Simulation summary

According to r²SCAN, Fe6BGe2 in P-62m has a net magnetic moment of 1.53 μB per atom. According to HSE, tetragonal NbGdO4 (ε_biax = +2.4% in the (001) plane, all other strains zero) has a net magnetic moment of 1.17 μB per atom. At the HISS level, V4O9 in Pnma (+1% uniaxial strain along [010]) shows a net magnetic moment of 0.15 μB per atom. According to r²SCAN, Pt4SmBa in F-43m has a net magnetic moment of 0.98 μB per atom. According to PBEsol+SOC, PbMoF6 in P312 (-3% uniaxial strain along [0001]) has a net magnetic moment of 0.25 μB per atom. According to r²SCAN, Ni4PtCoMn4 in P4/m (remark: not the ground state; doubtful: the run may have ended in a false, metastable or unconverged electronic or spin state) has a net magnetic moment of 1.90 μB per atom. According to GGA-PBEsol, Pd6MnTa in P-6m2 has a net magnetic moment of 0.53 μB per atom. At the DFT-LDA level, Pd7Pt3Fe2 in C2/m (+1.8% [010]/[100] shear strain) shows a net magnetic moment of 0.74 μB per atom.